Simulation summary

Calculations on the (11-20) surface of Sn3P4 [R-3m] (4.1 Å film) with r2SCAN+D3(BJ)-ATM (remark: doubtful) yield a density of states within about 0.2 eV of the Fermi level of 0.353 states/eV per atom.
With PET-OMAD-S (machine-learned potential), we obtain for the (100) monoclinic IrGeSe surface [P2_1, No. 4] (slab thickness = 11.2 Å) a surface energy of 0.9 J/m².